Calculated properties

InLa₄SeTe₂ in P2/m, monoclinic / r2SCAN+rVV10 / density of states at the Fermi energy including spin-orbit interaction 0.55 per eV per atom
Ti5VMn4 in P4/mmm / r2SCAN / real part of the dielectric constant at a wavelength of 633 nm 3.3 / imaginary relative permittivity (2nk) at 633 nm 16
AlInP₂S₈ in P222, orthorhombic / r2SCAN+rVV10 / In 5s electron count per atom (filled states) 0.9 / band center ε_5s − E_VBM of occupied In states -6.11 eV / In 5p electron count per atom (filled states) 1.5 / Al 3p electron count per atom (filled states) 1.6 / P 3p electron count per atom (filled states) 2.8 / S 3p electron count per atom (filled states) 4.5
YAg3 in I4/mmm / r2SCAN / Y 4d electron count per atom (filled states) 2.2 / barycentre of the filled part of the Y 4d band referenced to the Fermi energy -2.38 eV / Ag 4d electron count per atom (filled states) 9.8 / barycentre of the filled part of the Ag 4d band referenced to the Fermi energy -5.07 eV
BaP₄Te₂ in Pnma, orthorhombic / r2SCAN+rVV10 / computed bandgap energy 1.30 eV
Co₃Ir₂ in C2/m, monoclinic / r2SCAN / saturation magnetization 1.31 T / spin polarization of the density of states at the Fermi level -49 %
BCCoY in P4/nmm, tetragonal / r2SCAN / B-site Vzz -1.63 ×10²¹ V/m² / asymmetry parameter η of the B EFG tensor 0.00 / abs(CQ) for B 1.60 MHz / max. NQR freq. (B) 0.801 MHz / C-site Vzz -1.78 ×10²¹ V/m² / asymmetry parameter η of the C EFG tensor 0.00
C₁₀H₁₉Br₂N₃ in P2₁, monoclinic / r2SCAN + SOC / SOC-induced valence-band spin splitting 56 meV / conduction-band spin splitting 0.00 meV